First-principles data

compound  symmetry  functional  electron effective mass m* [m_0]
ordered W0.5Mo0.5Te2  P-6m2  rev-vdW-DF2  0.47